| formula | space group | functional | result |
|---|---|---|---|
| HfN2W | P-3m1, trigonal | AM05 | density of states N(E) averaged over approximately E_F ± 0.4 eV 0.264 states/eV per atom; configurational energy (C2/m ordering taken as zero) 36.25 meV/atom |
| MnNi9Pt2 | P-3m1, trigonal | GGA-PBEsol | density of states N(E) averaged over approximately E_F ± 0.4 eV 1.328 states/eV per atom; near-E_F spin polarization -34.83 %; maximum spin magnetic moment on a single atom 3.365 μB |